{"formula": "ordered NbSe1.75S0.25", "sg": "R3m, rhombohedral", "xc": "PET-MAD-S 1.6 (machine-learned potential)", "remark": "doubtful: it includes the strain energy of another functional's geometry", "ΔE_mix vs. R3m NbSe2 and R3m NbS2 [meV per atom]": -2.294}